First-principles data

bare Ru(0001) vs. a-SiO2 (4.1 OH/nm²), initial uptake of (1-ethyl-1,4-cyclohexadiene)(ethylbenzene)ruthenium after the inhibitor acetylacetone (enol) (100 Pa; a layer with a one-molecule gap in each cell wherever it stays), at 10 Pa precursor by transition-state theory on optB88-vdW//r²SCAN+rVV10 (no better than guessing on published processes) (remark: r2SCAN+rVV10 missed its lab check on sticking probabilities; first steps on ideal surfaces, not a film's selectivity; one patch of a glass that a learned potential made; the reference surface relaxed to a lower form; the slab has a lower form; this approach missed its lab check on selectivity; uptake on Ru(0001) is rough; uptake on SiO2 is rough) -> log10 of the Ru(0001)/SiO2 uptake rate ratio at 150 °C -14.7